r2SCAN+U gives Ca<sub>2</sub>Co<sub>2</sub>B<sub>2</sub>P<sub>4</sub>O<sub>16</sub>(OH)<sub>2</sub>·4H<sub>2</sub>O [P-1] an other spins edge below the valence band top of 0.28 eV and an other spins edge above the conduction band bottom of 1.38 eV.

r2SCAN+rVV10 predicts that C<sub>22</sub>H<sub>32</sub>CoN<sub>2</sub>O<sub>10</sub> [P1] has an other spins edge below the valence band top of 0.04 eV and an other spins edge above the conduction band bottom of 1.58 eV.